Computed values

Crystal & Symmetry & System & Functional & Remark & Result \\
\hline
tetragonal CrRh8 & I4/mmm & (100) slab, 8.0 Å thin film & HSE06 hybrid DFT & - & electronic density of states near the Fermi level (within about 0.2 eV) 0.887 states/eV per atom \\
orthorhombic PbSnS3 & Pnma & point defect Bi_Sn, 1 in every 8 substituted & r2SCAN+rVV10 & - & energy of substitution 1.42 eV \\
Pd8ZnIn2 & - & slab cut parallel to the (110) plane, approximately 12 Å thick, indexed in the ordered unit cell, with Cd on the outermost In sites & r2SCAN meta-GGA & - & electronic density of states near the Fermi level (within about 0.2 eV) 0.398 states/eV per atom \\
orthorhombic ZnGeN2 & Pna21 & point defect Sn_Ge, 1 in every 8 substituted & r2SCAN meta-GGA & - & energy of substitution 1.25 eV \\
tetragonal MgCu2TiS4 & I-4 & - & r2SCAN meta-GGA & doubtful & hole effective mass mh* harmonically averaged over directions 1.314 m_0 \\
tetragonal GaAl4N5 & I-4 & (100) slab, 7.0 Å thin film & DFT (PBEsol) & - & VBM depth below vacuum 5.70 eV \\
orthorhombic CsYZnSe3 & Cmcm & point defect Bi_Se (4-fold site), 1 in every 18 substituted & PET-OMat-S (machine-learned potential) & - & energy of substitution 3.00 eV \\
MgZnSnO4 & Cm & S substituting for O (site 5 of 6), 1 in 16 & optB88-vdW & doubtful: it includes the strain energy of another functional's geometry & energy of substitution 3.27 eV \\